Simulation summary

According to r2SCAN+rVV10, Ruddlesden-Popper Ca4Zr3O10 (stress-free) (remark: not checked against measurements; the Ruddlesden-Popper cell can't hold tilts that may lower it) has an energy relative to 3 perovskite CaZrO3 + 1 rock-salt CaO of 345.9 meV per formula unit.